Ru(EtCp)(dmpd) adsorbed on Ru(0001) precovered with 7.5 NH per nm², 1.59 nm² cell, dmpd: 2,4-dimethylpentadienyl | rev-vdW-DF2 (remark: this method missed its lab check on clean surfaces; it binds differently on the clean surface) | weakening of adsorption relative to the clean surface (positive if weaker): 0.66 eV
MoCl5 adsorbed on Mo(110) precovered with 6.2 O per nm², 1.12 nm² cell | optB88-vdW//rev-vdW-DF2 (remark: the same calculation in rev-vdW-DF2 missed its lab check on clean surfaces; the layer rearranges into a higher form than its reference, and a lower one may exist; it may split as it lands; an adsorbed state may be short-lived) | weakening of adsorption relative to the clean surface (positive if weaker): 1.02 eV
Ni(acac)2 adsorbed on Al/Ni-terminated NiAl(110) precovered with 7.3 CH3 per nm², 1.64 nm² cell, acac: acetylacetonate | rev-vdW-DF2 (remark: this method missed its lab check on clean surfaces; it binds differently on the clean surface) | weakening of adsorption relative to the clean surface (positive if weaker): 0.88 eV
HCOOH on CH2CHCH2/Rh(111) at a precoverage of 3.0 CH2CHCH2/nm², surface cell area 1.01 nm² | RPBE//rev-vdW-DF2 (remark: the same calculation in rev-vdW-DF2 missed its lab check on clean surfaces; an adsorbed state may be short-lived) | weakening of adsorption relative to the clean surface (positive if weaker): 0.55 eV